DFT results

Compound	Symmetry	System	Functional	Remark	Isotropic ¹³C hyperfine coupling a [MHz]	Axial ¹³C hyperfine coupling b (A∥ = a + 2b) [MHz]
4H-SiC	P6₃mc, #186	S incorporated on the C sublattice paired with a Si vacancy, 4H polytype, charge +1, spin 3/2, on the hexagonal site of Si and the quasi-cubic site of C, about Cs symmetry, nucleus: C with 3 Si at 1.84 to 1.85 Å, with the most spin, mean of 3 alike	r2SCAN on HSE06 geometries	a state with opposed spins is lower; the ground state is unsure; in a test radical the isotropic part was over 25% off the all-electron value	52.0	21.6